RPBE run on W-decorated Σ5 (210)[001] symmetric tilt grain boundary in bcc Mo, segregant areal density 1.13 nm^-2 (remark: the same calculation in r2SCAN missed its lab check; the solute's site lies off the boundary plane) finished: segregation energy at the most stable site, relative to the most stable site in bulk Mo (negative = bound) = -0.01 eV